Simulation summary

formula; symmetry; system; functional; remark; result
tetragonal As2 Ba3 O1 Zn1; No. 123; -; MS-B86bl; -; volume 34.2 Å^3/atom
tetragonal Al1 Fe6 Si1; No. 123; -; DFT-r2SCAN; -; ΔH_f -0.19 eV atom⁻¹
monoclinic Al2 Ga2 N3 P1; No. 8; uniaxially strained by +2% along [001]; DFT-r2SCAN; -; volume 13.1 Å^3/atom
Hf6C2B; P-31m; P-31m order with 33% unlike pairs; MS0; doubtful: it includes the strain energy of another functional's geometry; total energy with respect to the P-31m configuration with 67% unlike-atom pairs 16.64 meV per atom
rhombohedral Co3 Mo1 Nb2; No. 166; -; HISS; -; mean density of states in a window of roughly ±0.2 eV centred on E_F 0.468 states/eV per atom
Cu9ZnGa2; P4/mmm; -; PET-OMat-S (machine-learned potential); -; minimum optical phonon frequency ω_min at the Γ point (imaginary modes negative) 79.98 cm^-1
rhombohedral Cr1 Rh1; No. 166; -; SCAN; "not the ground state; doubtful: it includes the strain energy of another functional's geometry"; ΔH_f 0.19 eV atom⁻¹
Y2Si2O7; P21/m; +2% biaxial strain in the (001) plane; PET-OMat-S+D3(BJ) (machine-learned potential); -; "E_strain 6.991 meV per atom; average in-plane normal stress (+ tensile, − compressive) 4.230 GPa"
monoclinic C2H2Cl4; No. 14; under 1 GPa; r2SCAN+D3(BJ); without LO-TO splitting; top zone-centre optical mode 3116 cm^-1
MnHg3Se4; P-43m; spins alternating (110) planes; PBEsol+SOC; -; "largest atomic spin magnetic moment 4.066 μB; largest orbital moment magnitude on any atom 0.012 μB; ΔE vs. FM start -41.19 meV per Mn atom"
orthorhombic Al1 Sc6 Zn5; No. 65; -; DFT-PBEsol; -; ΔH_f -0.40 eV atom⁻¹
Hf2TaV3C4; P-3m1; -; optB86b-vdW; -; total magnetic moment per atom 0.20 Bohr magnetons per atom